Computed values

trigonal GeO2(10-11) grown on cubic CaO(100) by r²SCAN+rVV10 with HSE06 band edges → VBM of GeO2 relative to CaO -1.95 eV, CBM of GeO2 relative to CaO -1.83 eV
orthorhombic ZrO2(100) grown on orthorhombic Si2N2O(110), lattice match 2 by r²SCAN+rVV10 with HSE06 band edges → VBM of ZrO2 relative to Si2N2O -1.25 eV, CBM of ZrO2 relative to Si2N2O -2.40 eV
tetragonal MgF2(100) grown on trigonal HfS2(0001) by r²SCAN+rVV10 with HSE06 band edges → VBM of MgF2 relative to HfS2 -4.25 eV, CBM of MgF2 relative to HfS2 3.54 eV
cubic BaO(100) grown on cubic Si(111), lattice match 4 by r²SCAN+rVV10 with HSE06 band edges → VBM of BaO relative to Si -1.25 eV, CBM of BaO relative to Si 0.865 eV
cubic SrF2(110) grown on trigonal SiO2(10-11), lattice match 2 by r²SCAN+rVV10 with HSE06 band edges → VBM of SrF2 relative to SiO2 -1.50 eV, CBM of SrF2 relative to SiO2 -0.291 eV
P-4m2 Ga2AsP(100) [zincblende (110)] on Pm-3m KZnF3(110) by r²SCAN+rVV10 with HSE06 band edges → VBM of Ga2AsP relative to KZnF3 3.64 eV, CBM of Ga2AsP relative to KZnF3 -0.982 eV
monoclinic ZrS3(001) grown on cubic La2Zr2O7(110) by r²SCAN+rVV10 with HSE06 band edges → VBM of ZrS3 relative to La2Zr2O7 -0.201 eV, CBM of ZrS3 relative to La2Zr2O7 -3.78 eV
cubic NaF(100) grown on trigonal MgO2H2(0001), lattice match 2 by r²SCAN+rVV10 with HSE06 band edges → VBM of NaF relative to MgO2H2 -2.09 eV, CBM of NaF relative to MgO2H2 0.202 eV
cubic CsBr(110) grown on trigonal Te(10-10) by r²SCAN+rVV10 with HSE06 band edges → VBM of CsBr relative to Te -2.15 eV, CBM of CsBr relative to Te 3.01 eV
monoclinic HfS3(001) grown on rhombohedral Ga2O3(01-12) by r²SCAN+rVV10 with HSE06 band edges → VBM of HfS3 relative to Ga2O3 0.838 eV, CBM of HfS3 relative to Ga2O3 -1.86 eV
tetragonal KAlF4(102) grown on hexagonal ZnO(11-20), lattice match 2 by r²SCAN+rVV10 with HSE06 band edges → VBM of KAlF4 relative to ZnO -3.91 eV, CBM of KAlF4 relative to ZnO 3.26 eV
R-3 SbI3(0001) on P-3m1 MgBr2(0001) by r²SCAN+rVV10 with HSE06 band edges → VBM of SbI3 relative to MgBr2 1.67 eV, CBM of SbI3 relative to MgBr2 -1.60 eV
orthorhombic SrCO3(001) grown on trigonal Sm2O2Se(01-11) by r²SCAN+rVV10 with HSE06 band edges (remark: 4f levels left out) → VBM of SrCO3 relative to Sm2O2Se -2.37 eV, CBM of SrCO3 relative to Sm2O2Se 1.06 eV
F-43m GaAs(110) on Pbam Bi2Al4O9(010) by r²SCAN+rVV10 with HSE06 band edges → VBM of GaAs relative to Bi2Al4O9 2.59 eV, CBM of GaAs relative to Bi2Al4O9 0.0360 eV
cubic KCl(100) grown on cubic FeSi(100) by r²SCAN+rVV10 with HSE06 band edges → VBM of KCl relative to FeSi -3.83 eV, CBM of KCl relative to FeSi 1.31 eV
cubic CdS(110) grown on cubic Cu3NbSe4(110) by r²SCAN+rVV10 with HSE06 band edges → VBM of CdS relative to Cu3NbSe4 -1.14 eV, CBM of CdS relative to Cu3NbSe4 -1.18 eV